DFT results

| compound | case | theory | remark | ¹⁷O isotropic hyperfine coupling constant [MHz] | smallest-magnitude ¹⁷O A-tensor principal component [MHz] | intermediate-magnitude principal component of the oxygen-17 hyperfine interaction [MHz] | principal ¹⁷O hyperfine coupling constant of largest magnitude [MHz] |
|---|---|---|---|---|---|---|---|
| non-crystalline In–Ga–Zn oxide with [In]:[Ga]:[Zn] = 1:3:6 | O atom (neighbours Ga at 1.82 Å (which has 3 O), Ga at 2.01 Å (5 O), In at 2.28 Å (6 O), Zn at 2.28 Å (4 O); 5.49 Å from the defect) at an O vacancy (charge +1; the missing O was bonded to 1 Ga and 3 Zn; nearest metals Zn at 2.1 Å, Zn at 2.2 Å, Zn at 2.5 Å, Ga at 2.5 Å and Ga at 3.1 Å) | r2SCAN meta-GGA | not checked against measurements; a learned potential made the glass; this form is never the stable one in HSE06 | -21.3 | -8.7 | -9.0 | -46.3 |
| amorphous Ga-Zn-O with Ga:Zn = 1:1 | O atom (neighbours Ga at 1.84 Å (which has 4 O), Ga at 1.87 Å (3 O), Zn at 1.96 Å (3 O); 3.02 Å from the defect) at an O vacancy holding two H (charge +1; as H2; the missing O was bonded to 2 Ga and 2 Zn; nearest metals Ga at 1.9 Å, Zn at 2.4 Å, Zn at 3.0 Å, Zn at 3.0 Å and Ga at 3.1 Å) | HSE06 on r2SCAN geometries | not checked against measurements; a learned potential made the glass; this form is never the stable one in HSE06 | -163 | -152 | -152 | -185 |
| low-density a-InGaZnO4 model with ρ = 5.53 g·cm⁻³ | O atom (neighbours Ga at 1.89 Å (which has 4 O), Ga at 1.91 Å (3 O), In at 2.12 Å (5 O); 3.04 Å from the defect) at an O vacancy (charge +1; the missing O was bonded to 1 Ga and 2 Zn; nearest metals Ga at 1.6 Å, Zn at 1.9 Å, Ga at 3.0 Å, Zn at 3.2 Å and Ga at 3.7 Å) | HSE06 on r2SCAN geometries | not checked against measurements; a learned potential made the glass; this form is never the stable one in HSE06 | -41.3 | -31.5 | -31.8 | -60.5 |
| amorphous In-Ga-O with In:Ga = 1:2 | O atom (neighbours Ga at 1.81 Å (which has 3 O), Ga at 1.98 Å (6 O), In at 2.02 Å (6 O); 3.26 Å from the defect) at an O vacancy (charge +1; the missing O was bonded to 2 In and 1 Ga; nearest metals Ga at 1.9 Å, In at 2.1 Å, In at 2.7 Å, Ga at 3.5 Å and Ga at 3.5 Å) | LAK on r2SCAN geometries | not checked against measurements; a learned potential made the glass; this form is never the stable one in HSE06 | -26.1 | -14.3 | -14.7 | -49.1 |
| amorphous In-Ga-O with In:Ga = 1:5 | O atom (neighbours Ga at 1.89 Å (which has 4 O), Ga at 1.95 Å (3 O), Ga at 2.02 Å (5 O); 2.61 Å from the defect) at an O vacancy (charge +1; the missing O was bonded to 3 Ga; nearest metals Ga at 1.8 Å, Ga at 2.2 Å, Ga at 2.2 Å, Ga at 2.7 Å and Ga at 3.4 Å) | LAK on r2SCAN geometries | not checked against measurements; a learned potential made the glass; this form is never the stable one in HSE06 | -79.0 | -69.0 | -69.0 | -98.0 |
| non-crystalline In–Ga–Zn oxide with [In]:[Ga]:[Zn] = 3:2:1 | O atom (neighbours Zn at 2.03 Å (which has 4 O), In at 2.19 Å (4 O), In at 2.21 Å (5 O), In at 2.23 Å (5 O); 3.51 Å from the defect) at an O vacancy (charge +1; the missing O was bonded to 3 In; nearest metals In at 2.1 Å, In at 2.2 Å, In at 2.3 Å, Ga at 3.0 Å and Ga at 3.4 Å) | HSE06 on r2SCAN geometries | not checked against measurements; a learned potential made the glass; it may ionize in a larger cell; this form is never the stable one in HSE06 | -61.2 | -54.0 | -54.1 | -75.6 |
| amorphous In-Zn-O with In:Zn = 1:2 | O atom (neighbours Zn at 1.90 Å (which has 4 O), Zn at 2.06 Å (4 O), In at 2.23 Å (6 O), Zn at 2.26 Å (4 O); H at 2.28 Å; 2.28 Å from the defect) with the most spin in its sphere at interstitial H (charge 0; as H on metal; nearest metals Zn at 1.7 Å, Zn at 1.8 Å, In at 2.8 Å, Zn at 2.9 Å and Zn at 3.3 Å) | r2SCAN meta-GGA | a learned potential made the glass; the structure isn't a minimum in HSE06; this form is never the stable one in HSE06 | -52.0 | -10.0 | -11.0 | -134 |
| amorphous In-Ga-Zn oxide (In:Ga:Zn = 1:4:1) | O atom (neighbours Ga at 1.86 Å (which has 4 O), In at 2.12 Å (3 O), In at 2.17 Å (6 O); 3.28 Å from the defect) at an O vacancy (charge +1; the missing O was bonded to 1 In and 2 Ga; nearest metals In at 1.6 Å, Ga at 2.6 Å, Ga at 3.1 Å, Zn at 3.3 Å and Ga at 3.4 Å) | HSE06 on r2SCAN geometries | not checked against measurements; a learned potential made the glass; this form is never the stable one in HSE06 | -62.7 | -52.9 | -53.1 | -82.0 |
| non-crystalline In–Ga–Zn oxide with [In]:[Ga]:[Zn] = 1:2:1 | O atom (neighbours Ga at 1.82 Å (which has 4 O), Zn at 1.99 Å (4 O), In at 2.16 Å (4 O); 3.06 Å from the defect) at an O vacancy (charge +1; the missing O was bonded to 1 In and 2 Ga; nearest metals Ga at 1.7 Å, In at 1.8 Å, Ga at 2.8 Å, Zn at 3.3 Å and Ga at 3.4 Å) | r2SCAN meta-GGA | not checked against measurements; a learned potential made the glass; this form is never the stable one in HSE06 | -44.7 | -29.8 | -30.2 | -74.2 |
| non-crystalline In–Ga–Zn oxide with [In]:[Ga]:[Zn] = 5:1:3 | O atom (neighbours Ga at 1.81 Å (which has 4 O), Zn at 1.94 Å (4 O), In at 2.27 Å (5 O); 2.98 Å from the defect) at an O vacancy (charge +1; the missing O was bonded to 4 In; nearest metals In at 2.0 Å, In at 2.0 Å, In at 2.3 Å, In at 3.6 Å and In at 3.7 Å) | LAK on r2SCAN geometries | not checked against measurements; a learned potential made the glass; it may ionize in a larger cell; this form is never the stable one in HSE06 | -51.3 | -42.9 | -43.3 | -67.6 |
| non-crystalline In–Ga–Zn oxide with [In]:[Ga]:[Zn] = 2:3:1 | O atom (neighbours In at 2.12 Å (which has 5 O), In at 2.22 Å (5 O), In at 2.24 Å (6 O), In at 2.36 Å (4 O); 3.19 Å from the defect) at an O vacancy (charge +1; the missing O was bonded to 1 In and 2 Ga; nearest metals Ga at 1.8 Å, In at 1.9 Å, Ga at 2.8 Å, Ga at 3.2 Å and Ga at 3.6 Å) | r2SCAN meta-GGA | not checked against measurements; a learned potential made the glass; this form is never the stable one in HSE06 | -43.0 | -31.5 | -31.7 | -65.8 |
| non-crystalline In–Ga–Zn oxide with [In]:[Ga]:[Zn] = 2:1:2 | O atom (neighbours Ga at 1.91 Å (which has 3 O), Ga at 1.92 Å (4 O), Zn at 2.05 Å (6 O), Zn at 2.06 Å (4 O); 3.07 Å from the defect) at an O vacancy holding one H (charge 0; as H on metal; the missing O was bonded to 3 In and 1 Ga; nearest metals Ga at 1.8 Å, In at 2.4 Å, In at 2.5 Å, In at 2.6 Å and Ga at 3.4 Å) | HSE06 on r2SCAN geometries | not checked against measurements; a learned potential made the glass; it may ionize in a larger cell; this form is never the stable one in HSE06 | -50.1 | -40.5 | -40.8 | -69.0 |
| amorphous Ga-Zn oxide (Ga:Zn = 2:1) | O atom (neighbours Ga at 1.88 Å (which has 3 O), Ga at 1.89 Å (4 O), Zn at 2.09 Å (4 O); 3.22 Å from the defect) at an O vacancy (charge +1; the missing O was bonded to 2 Ga and 1 Zn; nearest metals Ga at 1.9 Å, Zn at 2.3 Å, Ga at 2.4 Å, Ga at 2.9 Å and Ga at 3.3 Å) | HSE06 on r2SCAN geometries | not checked against measurements; a learned potential made the glass; this form is never the stable one in HSE06 | -29.0 | -17.9 | -18.5 | -50.6 |
| non-crystalline In–Ga–Zn oxide with [In]:[Ga]:[Zn] = 1:1:2 | O atom (neighbours Ga at 1.81 Å (which has 3 O), In at 2.07 Å (5 O), In at 2.16 Å (5 O); 2.71 Å from the defect) at an O vacancy (charge +1; the missing O was bonded to 1 In and 2 Ga; nearest metals Ga at 1.8 Å, In at 2.3 Å, Ga at 3.0 Å, Zn at 3.1 Å and Ga at 3.4 Å) | r2SCAN meta-GGA | not checked against measurements; a learned potential made the glass; it may ionize in a larger cell; this form is never the stable one in HSE06 | -101 | -88.0 | -89.0 | -125 |
| non-crystalline In–Ga–Zn oxide with [In]:[Ga]:[Zn] = 1:3:2 | O atom (neighbours Ga at 1.79 Å (which has 4 O), Zn at 1.88 Å (4 O), Zn at 1.97 Å (4 O); 2.54 Å from the defect) at interstitial H (charge 0; as H on metal; nearest metals Zn at 1.8 Å, Ga at 2.4 Å, Ga at 2.6 Å, Ga at 3.1 Å and Ga at 3.3 Å) | r2SCAN meta-GGA | a learned potential made the glass; this form is never the stable one in HSE06 | -26.8 | -7.6 | -7.9 | -64.9 |
| amorphous Ga-Zn-O with Ga:Zn = 1:2 | O atom (neighbours Ga at 1.86 Å (which has 4 O), Zn at 1.92 Å (4 O), Zn at 2.15 Å (4 O), Zn at 2.27 Å (4 O); 2.61 Å from the defect) at an O vacancy (charge +1; the missing O was bonded to 4 Zn; nearest metals Zn at 1.7 Å, Zn at 2.1 Å, Zn at 2.1 Å, Zn at 2.6 Å and Zn at 3.2 Å) | LAK on r2SCAN geometries | not checked against measurements; a learned potential made the glass; this form is never the stable one in HSE06 | -92.0 | -85.0 | -85.0 | -105 |
| amorphous Ga-Zn-O with Ga:Zn = 5:1 | O atom (neighbours Ga at 1.86 Å (which has 5 O), Ga at 1.89 Å (3 O), Zn at 1.90 Å (4 O); 3.34 Å from the defect) at an O vacancy holding one H (charge 0; as H on metal; the missing O was bonded to 3 Ga; nearest metals Ga at 1.7 Å, Ga at 2.2 Å, Ga at 2.4 Å, Ga at 3.1 Å and Zn at 3.5 Å) | LAK on r2SCAN geometries | not checked against measurements; a learned potential made the glass; this form is never the stable one in HSE06 | -75.0 | -61.0 | -61.0 | -104 |
| non-crystalline In–Ga–Zn oxide with [In]:[Ga]:[Zn] = 1:1:4 | O atom (neighbours Zn at 2.00 Å (which has 4 O), Zn at 2.07 Å (4 O), In at 2.09 Å (5 O), In at 2.19 Å (6 O); 3.06 Å from the defect) at an O vacancy (charge +1; the missing O was bonded to 1 In, 1 Ga and 1 Zn; nearest metals In at 1.9 Å, Zn at 2.2 Å, Ga at 2.8 Å, Zn at 3.1 Å and Zn at 3.3 Å) | r2SCAN meta-GGA | not checked against measurements; a learned potential made the glass; it may ionize in a larger cell; this form is never the stable one in HSE06 | -59.9 | -50.9 | -51.1 | -77.7 |
| amorphous In-Zn-O with In:Zn = 1:1 | O atom (neighbours Zn at 1.98 Å (which has 4 O), Zn at 2.02 Å (3 O), Zn at 2.02 Å (4 O), In at 2.17 Å (6 O); 2.92 Å from the defect) at an O vacancy (charge +1; the missing O was bonded to 1 In and 2 Zn; nearest metals Zn at 1.7 Å, Zn at 2.0 Å, In at 2.4 Å, In at 3.4 Å and Zn at 3.6 Å) | HSE06 on r2SCAN geometries | not checked against measurements; a learned potential made the glass; the structure isn't a minimum in HSE06; it may ionize in a larger cell; this form is never the stable one in HSE06 | -30.3 | -24.8 | -25.1 | -41.0 |
| non-crystalline In–Ga–Zn oxide with [In]:[Ga]:[Zn] = 4:1:1 | O atom (neighbours Ga at 1.87 Å (which has 3 O), Zn at 2.00 Å (4 O), Ga at 2.03 Å (5 O), In at 2.25 Å (5 O); 2.85 Å from the defect) at an O vacancy (charge +1; the missing O was bonded to 1 In, 1 Ga and 2 Zn; nearest metals Ga at 1.8 Å, In at 2.3 Å, Zn at 2.3 Å, Zn at 2.5 Å and Zn at 3.4 Å) | LAK on r2SCAN geometries | not checked against measurements; a learned potential made the glass; it may ionize in a larger cell; this form is never the stable one in HSE06 | -48.2 | -38.4 | -38.6 | -67.5 |
| amorphous In-Ga-O with In:Ga = 1:1 | O atom (neighbours Ga at 1.98 Å (which has 5 O), In at 2.11 Å (5 O), In at 2.31 Å (5 O), In at 2.33 Å (4 O); 2.78 Å from the defect) at an O vacancy (charge +1; the missing O was bonded to 2 In and 1 Ga; nearest metals In at 2.0 Å, In at 3.0 Å, Ga at 3.1 Å, Ga at 3.2 Å and Ga at 3.3 Å) | r2SCAN meta-GGA | not checked against measurements; a learned potential made the glass; this form is never the stable one in HSE06 | -73.8 | -63.4 | -63.4 | -94.5 |
| amorphous In-Ga oxide (In:Ga = 3:1) | O atom (neighbours Ga at 1.93 Å (which has 5 O), In at 2.08 Å (4 O), In at 2.24 Å (6 O), In at 2.30 Å (5 O); 2.91 Å from the defect) at an O vacancy (charge +1; the missing O was bonded to 3 In; nearest metals In at 2.1 Å, In at 2.3 Å, In at 2.4 Å, In at 2.8 Å and Ga at 3.7 Å) | HSE06 on r2SCAN geometries | not checked against measurements; a learned potential made the glass; it may ionize in a larger cell; this form is never the stable one in HSE06 | -71.6 | -59.4 | -60.1 | -95.3 |
| amorphous form of Ga2O3 | O atom (neighbours Ga at 1.85 Å (which has 5 O), Ga at 1.95 Å (5 O), Ga at 2.02 Å (5 O); H at 2.28 Å; 2.28 Å from the defect) at interstitial H (charge 0; as unbonded H; nearest metals Ga at 2.4 Å, Ga at 2.4 Å, Ga at 2.5 Å, Ga at 2.7 Å and Ga at 3.0 Å) | HSE06 on r2SCAN geometries | a learned potential made the glass; this form is never the stable one in HSE06 | -26.1 | -13.7 | -14.0 | -50.8 |
| amorphous In-Ga-Zn oxide (In:Ga:Zn = 3:1:2) | O atom (neighbours Ga at 1.80 Å (which has 3 O), Zn at 1.98 Å (4 O), In at 2.12 Å (5 O); 2.98 Å from the defect) at an O vacancy (charge +1; the missing O was bonded to 1 In, 1 Ga and 2 Zn; nearest metals Ga at 2.0 Å, Zn at 2.1 Å, Zn at 2.3 Å, In at 2.6 Å and Ga at 3.3 Å) | HSE06 on r2SCAN geometries | not checked against measurements; a learned potential made the glass; this form is never the stable one in HSE06 | -52.5 | -35.8 | -36.5 | -85.1 |
| amorphous In-Zn-O with In:Zn = 1:5 | O atom (neighbours Zn at 1.99 Å (which has 4 O), Zn at 2.06 Å (5 O), In at 2.10 Å (5 O), In at 2.19 Å (4 O); 3.26 Å from the defect) at an O vacancy (charge +1; the missing O was bonded to 2 In and 2 Zn; nearest metals In at 2.0 Å, Zn at 2.1 Å, In at 2.5 Å, Zn at 2.6 Å and Zn at 3.4 Å) | LAK on r2SCAN geometries | not checked against measurements; a learned potential made the glass; it may ionize in a larger cell; this form is never the stable one in HSE06 | -87.0 | -77.0 | -77.0 | -107 |